double perovskite PtNiLa$_{2}$O$_{6}$; MACE-MPA-0 (machine-learned potential); bulk modulus 142 GPa
SnPt$_{2}$Y$_{2}$ (space group P4/mbm); DFT (r2SCAN); density of states within about 0.4 eV of the Fermi level 0.457 states/eV per atom
AgAlO2 (space group P63/mmc), P substituting for O, 1 in 16; DFT (LDA) (remark: doubtful: it includes the strain energy of another functional's geometry); substitution energy 6.84 eV
ZrHfSe$_{2}$H$_{4}$ (space group Pm); WC; computed band gap 0.17 eV